Computed values

[DD-PBE0 on HSE06 geometries] α-gallium nitride, nearest-neighbor Mn_{Ga}–Li_{Ga} pair, charge +1, spin 1/2, about Cs symmetry, nucleus: Ga with 4 N at 1.92 to 2.03 Å, 3.2 Å from the atom with the most spin, mean of 2 alike (remark: the ground state is unsure; may not be the lowest state of this charge; may be spin-contaminated): e²qQ/h for ⁶⁹Ga = 24.4 MHz, N↑ − N↓ in the atom's Voronoi cell = 0.008 electrons